DFT results

r2SCAN predicts that Ca2InGaON2 (No. 62) has a density of 4.89 g cm⁻³ and a cohesive energy (E_coh) of 4.38 eV atom⁻¹. r2SCAN gives LiMnTe2 (No. 122) a density of 4.32 g cm⁻³, a cohesive energy (E_coh) of 2.95 eV atom⁻¹ and a density of states at the Fermi energy of 0.404 per eV per atom. r2SCAN predicts that TiPtCu (No. 107) has a density of 11.80 g cm⁻³, a cohesive energy (E_coh) of 5.44 eV atom⁻¹ and a density of states at the Fermi energy of 0.484 per eV per atom. r2SCAN+U gives BaCo2GeO6 (P-1) a density of 5.40 g cm⁻³ and an energy relative to the most stable decomposition products of 31 meV per atom. r2SCAN predicts that ordered In0.5Al1.5O3 (No. 15) has a density of 4.63 g cm⁻³, an energy relative to the most stable decomposition products of 36 meV per atom and a cohesive energy (E_coh) of 5.93 eV atom⁻¹. r2SCAN predicts that CaY2H6 (No. 71) has a density of 3.41 g cm⁻³, an energy relative to the most stable decomposition products of 18 meV per atom, a cohesive energy (E_coh) of 3.44 eV atom⁻¹ and a density of states at the Fermi energy of 0.21 per eV per atom. r2SCAN gives BeGeN2 (Pna21) a density of 4.96 g cm⁻³ and a cohesive energy (E_coh) of 5.08 eV atom⁻¹. r2SCAN predicts that Eu3Cu2Se4 (C2/c) has a density of 6.78 g cm⁻³, an energy relative to the most stable decomposition products of 100 meV per atom and a cohesive energy (E_coh) of 4.25 eV atom⁻¹. r2SCAN+rVV10 gives Ru2P2S (No. 12) a density of 6.69 g cm⁻³, an energy relative to the most stable decomposition products of 268 meV per atom, a cohesive energy (E_coh) of 5.18 eV atom⁻¹ and a density of states at the Fermi energy of 0.46 per eV per atom. r2SCAN predicts that SrMo2O5 (No. 12) has a density of 6.20 g cm⁻³, an energy relative to the most stable decomposition products of 63 meV per atom, a cohesive energy (E_coh) of 5.85 eV atom⁻¹ and a density of states at the Fermi energy of 0.13 per eV per atom. r2SCAN predicts that BaHfWO6 (No. 58) has a density of 7.78 g cm⁻³, an energy relative to the most stable decomposition products of 63 meV per atom and a cohesive energy (E_coh) of 6.83 eV atom⁻¹. r2SCAN gives Y4GaN5 (No. 63) a density of 5.74 g cm⁻³ and a cohesive energy (E_coh) of 5.84 eV atom⁻¹.